Task: estimate the GFN1-xTB (tight binding) result for NbW3S8 (Pmm2).
Answer: D(E) averaged from about 0.4 eV below to about 0.4 eV above EF 0.357 states/eV per atom

Q: What does PBE+D3(BJ) give for Ga4Al4N7As (Pm) (-0.8% uniaxial strain along [100])?
A: The D(E) averaged from about 0.4 eV below to about 0.4 eV above EF is 0.052 states/eV per atom.